- CH2CH2CH2C(ads) → CHCH2CH2C(ads) + H(ads) on the Ir(211) surface: rev-vdW-DF2 (remark: not checked against measurements) reaction energy (each species adsorbed separately) -0.41 eV
- reaction (CH3)3CNH2* + O* → CH3C(CH2)(CH3)NH2* + OH* on the Ru(0001) surface: optB88-vdW//rev-vdW-DF2 (remark: not checked against measurements) reaction energy (each species adsorbed separately) 0.54 eV
- amorphous SiO2 surface bearing 4.1 OH groups per nm², reaction O-H* + SiH2I2 → O-SiHI2* + H2, simulation cell cross-section 1.45 nm²: ωB97M-V//r2SCAN+rVV10 (remark: not checked against measurements; one patch of a glass that a learned potential made; the slab has a lower form) reaction energy (from the separated reactants to the adsorbed products) -1.13 eV, reaction energy (from the separated reactants to the separated products) -1.08 eV, desorption energy of the gaseous product 0.05 eV
- reaction SiN(CH3)2* + H* → HN(CH3)2* + Si* on Si-terminated TiSi(210) (axes b < c < a): rev-vdW-DF2 (remark: not checked against measurements) reaction energy (each species adsorbed separately) 0.02 eV